DFT results

PBEsol+SOC gives stannite copper cobalt tin selenide a maximum local spin moment of 2.005 μ_B and a max. abs. orbital moment on a single atom of 0.183 μ_B.